PtAu2AgIn2 [R3m]
functional: r²SCAN
mean atomic volume: 21 Å³ per atom